Formula; Space group; Functional; Shear elastic modulus [GPa]; Young's modulus of elasticity [GPa]
orthorhombic Sn3CuOs2Nb3; Imm2; r²SCAN; 70; 184
hexagonal BeSrSi; P63/mmc; r²SCAN; 50; 118